First-principles data

We ran DFT-PBE on the (0001) surface of delta-Ni2Al3 [P-3m1] (4.9 Å film) and found that its density of states within about 0.2 eV of the Fermi level is 0.330 states/eV per atom.

We ran DFT-PBE on a (110)-oriented surface of AgSn₂ [I4/mmm] (d_slab = 4.6 Å) (remark: doubtful) and found that its density of states within about 0.2 eV of the Fermi level is 0.347 states/eV per atom.

When a (110)-oriented surface of Ru₂PtCoAl₂ [P4mm] (d_slab = 4.1 Å) is calculated with DFT-PBE, the density of states within about 0.2 eV of the Fermi level is 1.074 states/eV per atom, the spin polarisation near the Fermi level is -6.42 % and the largest spin moment on one atom is 1.153 μB.

When BaGa₄Sn [P3m1] is calculated with DFT-r2SCAN, the density of states within about 0.2 eV of the Fermi level is 0.367 states/eV per atom.

When face-centered cubic nickel is calculated with RPBE, the density of states within about 0.2 eV of the Fermi level is 1.614 states/eV per atom, the mean Fermi velocity is 2.947 10⁵ m/s, the spin polarisation near the Fermi level is -79.49 % and the largest spin moment on one atom is 0.639 μB. When it is measured, the ordered moment is 0.6 μB (fcc, for Ni, 0 K, neutron diffraction).

When an atomically thin sheet of TiPtSTe₃ [Pm] (2 layers thick) is calculated with PBE+D3(BJ), the density of states within about 0.2 eV of the Fermi level is 0.237 states/eV per atom.

When a (110)-oriented surface of tungsten digermanide [I4/mmm] (d_slab = 14.0 Å) is calculated with DFT-PBE, the density of states within about 0.2 eV of the Fermi level is 0.573 states/eV per atom.

When a (010)-oriented surface of TaNbAsP [Imm2] (d_slab = 5.1 Å) is calculated with DFT-PBE, the density of states within about 0.2 eV of the Fermi level is 0.967 states/eV per atom.

We ran DFT (LDA) on a (001)-oriented surface of MnP-type nickel monosilicide (d_slab = 11.3 Å) and found that its density of states within about 0.2 eV of the Fermi level is 0.362 states/eV per atom.

When a (100)-oriented surface of ZrCuSiAs [P4/nmm] (d_slab = 5.5 Å) is calculated with DFT-PBEsol, the density of states within about 0.2 eV of the Fermi level is 0.602 states/eV per atom.

We ran DFT-r2SCAN on In [Im-3m] and found that its density of states within about 0.2 eV of the Fermi level is 0.440 states/eV per atom and its mean Fermi velocity is 15.87 10⁵ m/s.

When a (001)-oriented surface of W₂Mo [Fmmm] (d_slab = 13.5 Å) is calculated with DFT-PBEsol, the density of states within about 0.2 eV of the Fermi level is 0.639 states/eV per atom.

We ran DFT-PBEsol on a (110)-oriented surface of FeCoO₂ [P4/mmm] (d_slab = 6.3 Å) (remark: not the ground state; doubtful) and found that its density of states within about 0.2 eV of the Fermi level is 0.997 states/eV per atom and its spin polarisation near the Fermi level is -84.67 %.

When the (001) surface of ThPd [Pnma] (8.7 Å film) is calculated with DFT-PBEsol (remark: doubtful), the density of states within about 0.2 eV of the Fermi level is 1.113 states/eV per atom.

We ran DFT-PBEsol on a (100)-oriented surface of Hf₄ZrC₅ [C2/m] (d_slab = 18.9 Å) and found that its density of states within about 0.2 eV of the Fermi level is 0.322 states/eV per atom.

When the (11-20) surface of PbSiGe2 [R3m] (8.3 Å film) is calculated with DFT-PBE (remark: doubtful), the density of states within about 0.2 eV of the Fermi level is 0.223 states/eV per atom.

When a (100)-oriented surface of chromium(III) tantalate [Cmmm] (d_slab = 12.9 Å) is calculated with DFT-PBEsol, the density of states within about 0.2 eV of the Fermi level is 0.327 states/eV per atom, the spin polarisation near the Fermi level is 62.82 % and the largest spin moment on one atom is 2.246 μB.

When rock-salt zirconium mononitride is calculated with rSCAN, the density of states within about 0.2 eV of the Fermi level is 0.327 states/eV per atom and the mean Fermi velocity is 10.39 10⁵ m/s.

When a (101) film of RuNi (about 8 Å thick ({111} on the underlying cubic axes), with Ag for the outermost Ni) is calculated with DFT-r2SCAN, the density of states within about 0.2 eV of the Fermi level is 1.270 states/eV per atom.

We ran DFT-PBE on a (010)-oriented surface of WMo₄ [Fmmm] (d_slab = 4.4 Å) and found that its density of states within about 0.2 eV of the Fermi level is 0.985 states/eV per atom.

We ran DFT-PBE on a (010)-oriented surface of GaAl [Cm] (d_slab = 8.9 Å) and found that its density of states within about 0.2 eV of the Fermi level is 0.458 states/eV per atom.

When orthorhombic chromium monoboride is calculated with DFT-r2SCAN, the density of states within about 0.2 eV of the Fermi level is 0.605 states/eV per atom and the mean Fermi velocity is 3.589 10⁵ m/s.

We ran DFT-PBEsol on a (111)-oriented surface of face-centered cubic metallic rhodium (d_slab = 6.5 Å) and found that its density of states within about 0.2 eV of the Fermi level is 1.654 states/eV per atom.

We ran PW91 on ZrTiSi₂ [P2₁/m] and found that its density of states within about 0.2 eV of the Fermi level is 0.298 states/eV per atom.